First-principles data

r2SCAN gives Ru_i in monoclinic hafnium oxide (overall spin moment 1 μB when the defect charge is -1, 0 μB when it is -2) (remark: one charge is never the lowest (negative U); this method missed its lab check) a transition level above valence band (-1/-2) of 3.86 eV and a transition level below conduction band (-1/-2) of 0.72 eV.